DFT results

At the PBEsol on r2SCAN+rVV10 geometries level, an unsupported (0001) nanosheet of 6 cation layers taken from the wurtzite polymorph of AlN (P6_3mc) (1 H⁺ on the negative surface balanced by as many OH⁻ on the positive surface, adsorbed in a 33 Å² (2×2) cell) (remark: not checked against measurements; unsure, as the film's gap is nearly or fully closed in r2SCAN+rVV10; includes the effect of the field from its faces' net charge; it may have no barrier to the lower form; only metastable) shows a surface excess energy per unit area relative to the parent crystal and gaseous H₂O at 0 K, averaged over both sides of 2.225 J m⁻² and an E − E(bulk P63mc wurtzite + free H₂O) at 0 K of 385.7 meV per cation.
According to LDA on r2SCAN+rVV10 geometries, a substrate-free ZrO₂ film with a thickness of 6 cation layers, cut parallel to the (001) plane of the polar Pca21 crystal (polar axis [001], 2 NH₃ added to each side of the 27 Å² surface cell, positive and negative refer to the as-cut polarization) (remark: not checked against measurements; the film left that phase as it relaxed, and what it became depends on the search) has a surface excess energy per unit area relative to the parent crystal and gaseous NH₃ at 0 K, averaged over both sides of -0.030 J m⁻² and an energy above the monoclinic bulk (space group P21/c), with NH₃ referenced to the free molecule at 0 K of 31.8 meV per cation.
According to r2SCAN on r2SCAN+rVV10 geometries, a freestanding HfO₂ membrane with (001) faces and 6 cation layers, derived from the tetragonal P42/nmc polymorph (indices based on a 3.6 × 3.6 × 5.2 Å unit cell, F substituted for 1 O per 25 Å² on each face, 2 F per O removed) (remark: not checked against measurements; the film left that phase as it relaxed, and what it became depends on the search) has an area-normalized excess energy ΔE/2A (average of both faces, relative to the crystal and free HF and H₂O at 0 K) of -0.443 J m⁻² and an excess energy over the bulk monoclinic (P21/c) polymorph and free HF and H₂O molecules at 0 K of 30.5 meV per cation.
According to PBEsol on r2SCAN+rVV10 geometries, a free-standing (0001) film of hexagonal La₂O₃, space group P-3m1, 4 cation layers thick (indices based on a 3.9 × 3.9 × 6.1 Å unit cell, 2×2 supercell, coverage of 3 HF per 53 Å² on each side) (remark: not checked against measurements; the film left that phase as it relaxed, and what it became depends on the search; the phase may yet survive in DFT) has a surface excess energy per unit area relative to the parent crystal and gaseous HF at 0 K, averaged over both sides of -1.040 J m⁻², an energy referenced to the bulk hexagonal (P-3m1) phase and gaseous HF at 0 K of -433.6 meV per cation and a ΔE_ads per HF vs. the bare slab (exothermic if negative) of -2.039 eV.
According to r2SCAN on r2SCAN+rVV10 geometries, a free-standing (0001) film of 6 cation layers cut from wurtzite (P63mc) ZnO (2×2 cell, with 1 × (NH2⁻ added on the positive face and H⁺ added on the negative face) per 36 Å² cell) (remark: not checked against measurements; unsure, as the film's gap is nearly or fully closed in r2SCAN+rVV10; includes the effect of the field from its faces' net charge) has a surface excess energy per unit area relative to the parent crystal and gaseous NH₃ at 0 K, averaged over both sides of 1.103 J m⁻² and an E − E(bulk P63mc wurtzite + free NH₃) at 0 K of 207.5 meV per cation.